{"formula": "InSiS3", "sg": "No. 162", "case": "biaxial ε∥ = -1%, (0001) plane", "xc": "LDA", "strain energy [meV/atom]": 2.106, "half-trace of the in-plane stress tensor (compression negative) [GPa]": -1.649}
{"formula": "AlZnNi3Y", "sg": "No. 10", "xc": "PBEsol", "DOS within ~0.2 eV of EF [states/eV per atom]": 0.687, "VRH shear modulus G [GPa]": 64.92, "E_VRH [GPa]": 168.1, "ħω_p (directional average) [eV]": 4.739, "product of resistivity and electron mean free path, averaged over directions [10⁻¹⁶ Ω m²]": 10.82, "νH": 0.294}
{"formula": "CaMgO2", "sg": "No. 166", "xc": "r2SCAN+D3(BJ)", "average volume per atom [Å³/atom]": 11.3}
{"formula": "TiZr2HfO8", "sg": "No. 111", "xc": "PBEsol+DMFT", "max. long-lived d moment (PM state) [μ_B]": 0.000, "maximum equal-time d-shell moment [μ_B]": 1.179}
{"formula": "Zn2Sn2Bi3As", "sg": "C2", "xc": "PET-MAD-S 1.6 (machine-learned potential)", "bulk modulus B [GPa]": 42}
{"formula": "CsCuC2", "sg": "P42/mmc", "xc": "r2SCAN", "remark": "doubtful: two programs disagree under PBEsol", "lowest ω_opt(Γ) (< 0 if imaginary) [cm^-1]": 29.25}
{"formula": "Hg3Zn2MgS5Se", "sg": "No. 8", "xc": "PBEsol", "average volume per atom [Å³/atom]": 23.2}
{"formula": "gadolinium scandium oxide (GdScO3)", "sg": "No. 62", "case": "under uniaxial strain of +1% in the [100] direction", "xc": "HSE06", "highest spin magnetic moment among all atomic sites [μ_B]": 6.931, "strain energy [meV/atom]": 0.966, "stress along the uniaxial loading direction (positive for tension) [GPa]": 2.481}